First-principles data

formula, space group, case, theory, calculated band gap [eV]
SnTiBa2O6, P4/mmm, +1% biaxial strain in the (001) plane, r2SCANh, 3.03